First-principles data

At the optB88-vdW//rev-vdW-DF2 level, the reaction 4/3 AlH3(N(CH3)3)(g) + 1/2 [RuCl4]2(g) → Ru(s) + 4/3 AlCl3(g) + 4/3 N(CH3)3(g) + 2 H2(g) (remark: this method missed its lab check, putting depositions too far uphill) shows an E_elec(products) − E_elec(reactants) of -5.16 eV, a reaction Gibbs energy at 200 °C with all gaseous species at partial pressures of 1 bar of -6.97 eV, a reaction Gibbs energy at 300 °C with all gaseous species at partial pressures of 1 bar of -7.32 eV and a reaction Gibbs energy at 400 °C with all gaseous species at partial pressures of 1 bar of -7.67 eV.
At the LAK on r2SCAN geometries level, a Zn atom (bonded to 4 O; 2.50 Å from the defect) at interstitial H (charge +1; as a hydroxyl; nearest metals Zn at 2.5 Å, In at 2.7 Å, Zn at 2.8 Å, Ga at 3.0 Å and Zn at 3.0 Å) in amorphous oxide with a metal composition of In:Ga:Zn = 1:3:2 (remark: such values missed their lab check; a learned potential made the glass) shows a ⁶⁷Zn quadrupolar coupling constant C_Q of -17.5 MHz.
At the r2SCAN+rVV10 level, HF adsorbed on AlN(10-10), with one F on each top Al and one H on each top N (undissociated, 1.08 molecules/nm²) (remark: not checked against measurements) shows an E_ads (negative for stable adsorption) of -0.56 eV.
At the ωB97X-D3(BJ) level, gaseous BH3(NCMe)⁻ (doublet, anion of: (acetonitrile)trihydridoboron) shows a zero-point energy EZP of 2.014 eV.
At the r2SCAN-D4//ωB97X-D3(BJ) level, the gas-phase reaction MoOCl4 + Si(OH)(CH3)(OSiH3)2 → Mo(OSi(CH3)(OSiH3)2)(OH)Cl4 (second reactant: a molecular model of a silanol beside a methyl; surface modeled: a low-k organosilicate) (remark: not checked against measurements) shows an enthalpy change from reactants to products at 298 K of 11.3 kJ/mol.
According to PBEsol on HSE06 geometries, the V_Si–O_C pair in 4H-silicon carbide (P6_3mc) (4H polytype, charge -1, spin 1/2, on the hexagonal site of C and the quasi-cubic site of Si, about C1 symmetry, nucleus: Si with 4 C at 1.83 to 1.90 Å, 1.83 Å from the atom with the most spin) (remark: the isotropic part lacks core polarization) has an isotropic part of the ²⁹Si hyperfine tensor of 20.5 MHz and an axial component b of the ²⁹Si hyperfine tensor (A∥ = a + 2b) of 0.51 MHz.
At the ωB97M-V/C-PCM//B3LYP-D4 level, hydrolytic cleavage of the gallium–oxygen bond of the Ga2O3 model compound Ga(OH)F(H2O)-OGa(OH)2(H2O) by H2O in an aqueous medium (hydrolysis pathway, in pure water, 3 extra water molecules treated explicitly) (remark: this method missed its lab check; the metal has fewer neighbors than in many solids, so may react far more easily than its film; the metal may hold too few waters; ωB97M-V's barriers on metals are below measured ones; forms with a further bridge, which can be much lower, were left out) shows a Gibbs free energy barrier at 25 °C (largest rise from the reactants or any preceding minimum) of 28.7 kJ/mol and a log₁₀(k_TST/s⁻¹) per bond (pure H₂O, 25 °C) of 7.8.
According to ωB97M-V//ωB97X-D3(BJ), the GeFI2⁻ + F dissociation channel of electron attachment to an isolated GeF2I2 molecule (remark: not checked against measurements) has an Eth (thermochemical, 0 K) of 1.09 eV.
According to transition-state theory on ωB97M(2)//PBE0-D3(BJ), the gas-phase reaction AlH2(SiMe3) → AlH + SiHMe3 (remark: not checked against measurements) has a log10 of the high-pressure-limit rate constant in s⁻¹ at 200 °C of -5.8, a log10 of the high-pressure-limit rate constant in s⁻¹ at 300 °C of -2.6 and a log10 of the high-pressure-limit rate constant in s⁻¹ at 400 °C of -0.4.
According to rev-vdW-DF2, solid Zn(C8H11N2)(tBu) (C8H11N2 has SMILES CC(C)N=Cc1ccc[n-]1) (4 formula units per primitive cell of the P21/c molecular crystal) (remark: this method missed its lab check on differences between like compounds; this functional's sublimation energies depend on the pseudopotentials) has a static sublimation energy without vibrational contributions of 111.8 kJ/mol, a sublimation enthalpy at 298 K, estimated as the static lattice energy magnitude minus 2RT of 106.8 kJ/mol, a static sublimation energy without molecular relaxation of 120.5 kJ/mol and a negative of the monomer deformation energy in the crystal (−E_def) of -8.7 kJ/mol.
At the HSE06 level, the point defect Cu_i in baddeleyite-type hafnium dioxide (lowest formation energy configuration for each q) (remark: not checked against measurements) shows a variation in defect formation energy with Fermi level at the top of the valence band, charge state -1, isotropic volume change of -1.5% of 223 meV, a variation in defect formation energy with Fermi level at the top of the valence band, charge state -1, isotropic volume change of +1.5% of -196 meV, a formation energy at -2% (001) biaxial strain relative to the unstrained crystal, charge state -1, Fermi level at the valence band maximum of 493 meV, a formation energy at +2% (001) biaxial strain relative to the unstrained crystal, charge state -1, Fermi level at the valence band maximum of -389 meV, a formation energy change ΔE_form at the VBM for defect charge -1 (uniaxial stress ∥ [100], -1% strain) of 137 meV and a formation energy change ΔE_form at the VBM for defect charge -1 (uniaxial stress ∥ [100], +1% strain) of -133 meV.
According to r2SCAN+rVV10, the band of the N-C stretch of CH3 bonded to N (mixed with the C-C stretch of CH3 bonded to C; rock of CH3 bonded to C; 4 modes per cell) at the reacting site after the step Hf(NEtMe)4 → Hf(NEtMe)3* + NEtMe* on bare α-quartz SiO2(0001), closed by siloxane bridges (slab model with a cell area of 1.4 nm²) (remark: such values missed their lab check in r2SCAN+rVV10; the product may have lower forms) has a harmonic vibrational frequency (intensity-weighted average) of 1000 cm^-1.
At the r2SCAN level, F trapped at a vacancy of Si in CoSi (P213) (F next to 6 Co and 3 Si) (remark: not checked against measurements) shows a vacancy trapping energy of interstitial fluorine neglecting zero-point energy (positive when trapping is favorable) of 3.41 eV and an interstitial F–vacancy binding energy including zero-point energy (positive = attractive) of 3.44 eV.
According to scalar-relativistic LDA, an isolated pair of neutral As and In atoms (lowest electronic state found, spin-unrestricted) (remark: unlike r2SCAN's) has a net number of unpaired electrons at 0.4 Å of 2, a net number of unpaired electrons at 0.5 Å of 0.00 and a net number of unpaired electrons at 2 Å of 0.00.
At the ωB97X-D3(BJ) level, gaseous BCl3(OH2)⁻ (doublet, in loosely held pieces, anion of: aquatrichloroboron) shows a Hirshfeld charge q(B) of 0.07 e, a least positive chlorine partial atomic charge (Hirshfeld) of -0.30 e, a most positive Hirshfeld charge on a single Cl atom of -0.26 e, a B Hirshfeld spin population of 0.02, a lowest Hirshfeld spin population among the chlorine atoms of 0.00 and a maximum Hirshfeld spin population ρs(Cl) of 0.01.
According to r2SCAN, the point defect Sb_Si in beta-silicon nitride (lowest formation energy configuration for each q) (remark: not checked against measurements) has an Ω_rel for q = +1 with EF at the valence-band maximum of 9.9 Å³, a relaxation volume of the defect with charge +1, electron chemical potential at the CBM of 12.2 Å³, a gradient of formation energy against tensile biaxial strain, (001) plane, charge +1, p-type limit (EF at VBM) of -243 meV/%, a minimum ∂E_form/∂ε over orientations, uniaxial tension along [100] with lateral relaxation, charge state +1, Fermi level at Ev of -84 meV/% and a strain coefficient of the formation energy (tension positive) for uniaxial loading along [100] with free lateral relaxation, most positive over orientations, charge +1, Fermi level at EV of -62 meV/%.
According to HSE06 on r2SCAN geometries, an O atom (bonded to 3 In at 2.05 to 2.15 Å) in a-In2O3 (pristine, quenched model 2) (remark: such values missed their lab check; a learned potential made the glass) has a C_Q(¹⁷O) of -3.96 MHz.
At the ωB97M-V//ωB97X-D3(BJ) level, the reaction GeF3Cl⁺(g) → GeF3(g) + Cl⁺(g) (remark: not checked against measurements) shows a D(0 K) of 4.28 eV.
According to r2SCAN, a (Ga2Al)≡N• dangling bond near the Si3N4/polar Al0.25Ga0.75N interfaces (1.0 Å into the Al0.25Ga0.75N from interface 2, the N face, (000-1), of Al0.25Ga0.75N against Si3N4, total charge 0, reaction: N-H + H′2 → N-H′ + HH′) (remark: one path at one site in one model; an end point may not be fully relaxed; more than one step, with one saddle converged; not checked against measurements) has an energy of the transition state with respect to a lone neutral passivated site and a free H2 molecule of 2.41 eV.
At the r2SCAN+rVV10 level, one CO2 molecule in hydrogenated amorphous silicon carbonitride (SiCN:H) with 39% H (modelled as Si36N22C28H54) (at one cell's bottleneck, centred 1.96 Å from the nearest atom of the undisturbed glass, closest contact C to H 2.12 Å) (remark: the glass is a bond-switching model; for the intact gas, which may also react with the glass) shows a site-to-site jump distance across the barrier of 4.4 Å, a largest shift in position of a glass atom from before to after the hop of 1.2 Å, a hopping barrier for that one jump from its shallower minimum, using coarser settings of 0.14 eV and a hopping barrier for that one jump from its deeper minimum, using coarser settings of 0.46 eV.
According to LAK on r2SCAN geometries, an In atom (bonded to 5 O at 2.04 to 2.36 Å) in a-InGaZnO4 (low density, 4.75 g/cc) (pristine, quenched model 1) (remark: such values missed their lab check, which had only other elements; a learned potential made the glass) has a QCC C_Q for In-115 of 255 MHz.
According to r2SCAN+rVV10, the antipolar Pbca phase of HfO2 with 37.5% Ce substitution on the cation sublattice (fully relaxed, single Hf20Ce12O64 SQS) (remark: not checked against measurements; the polar phase is strongly distorted) has an energy difference from the polar Pca2_1 phase, E − E(Pca2_1) of 1.0 meV per formula unit.
According to HSE06 on r2SCAN geometries, an O atom (bonded to 1 In, 1 Ga and 2 Zn; 3.56 Å from the defect) at an O vacancy holding one H (charge +1; as H on metal; the missing O was bonded to 2 In and 1 Zn; nearest metals In at 1.9 Å, In at 2.2 Å, Zn at 3.0 Å, Ga at 3.2 Å and In at 3.7 Å) in amorphous oxide with a metal composition of In:Ga:Zn = 3:1:1 (remark: such values missed their lab check; a learned potential made the glass; includes a lasting rearrangement of the glass) has a C_Q(¹⁷O) of 2.09 MHz.
At the r2SCAN + defect scattering theory level, hydrogen displaced off-center from the iridium lattice site in iridium (Ir) (Fm-3m) shows a residual resistivity increase per at.% of defects, dilute limit of 4.29 μΩ cm per at.%.